Calculated properties

## KLiO in F-43m
PW91 results
theoretical smallest direct gap: 2.603 eV

## tetragonal CuIn2LiSe4 in I-4, #82
DFT-LDA results
remark: without LO-TO splitting
highest-frequency Γ mode without LO–TO splitting: 404 cm-1

## orthorhombic Dy6Ni2Sn in Immm, #71
DFT (PBE) results
volume: 25.4 A^3/atom

## HfPtSe2Te2 in P2/m, at 3 GPa
r2SCAN meta-GGA results
cell parameter a: 6.333 angstrom
unit cell dimension b: 3.821 angstrom
lattice parameter c: 6.062 angstrom
ρ_calc: 8.907 g/cm³
average distance from each atom to its closest neighbor: 2.629 angstrom
shortest center-to-vertex distance in the Pt coordination polyhedron: 2.538 angstrom

## monoclinic FeLi2MnO4 in C2/c, #15
PBE+U results
net spin moment: 0.12 Bohr magnetons per atom

## Ga3SeTe2, atomically thin sheet, in-plane εxx = εyy = +1.5%
PET-OMAD-S+D3(BJ) (machine-learned potential) results
strain energy Es: 2.929 meV per atom
mean normal membrane stress (tension positive): 0.809 N/m

## trigonal Ag2Br2ClCu in P3m1, #156
PET-OMAD-S (machine-learned potential) results
elastic constant C11: -173.6 GPa
elastic constant C12: 292.4 GPa
elastic constant C13: 49.63 GPa
elastic constant C33: 75.97 GPa
elastic constant C44: 8.39 GPa

## HfCr2N3 in I4/mmm
PET-OMat-S (machine-learned potential) results
elastic constant C44: 50.64 GPa
Poisson's ratio νH in the Hill approximation: 0.288
isotropic aggregate VP: 6.087 km/s
S-wave velocity of the polycrystalline material: 3.321 km/s
elastic-constant Debye temperature TD: 511.1 K

## cubic Ge2In2O7 in Fd-3m, #227, biaxially strained by -1% in the (110) plane
r2SCAN meta-GGA results
remark: doubtful
hole effective mass (harmonic mean over directions): 1.794 m_0

## Mo2S3Se, atomically thin sheet, -1.6% uniaxial strain along the shortest lattice vector
GFN1-xTB (tight binding) results
hole effective mass (harmonic mean over directions): 1.452 m_0
strain energy Es: 2.044 meV per atom
in-plane uniaxial stress (+ tensile, − compressive): -1.334 N/m

## trigonal CrW2 in P-3m1, #164
MACE-MPA-0 (machine-learned potential) results
volume: 15.1 A^3/atom

## orthorhombic AlGaPd8Y2 in Cmmm, #65
PET-OMat-S (machine-learned potential) results
B0: 127 GPa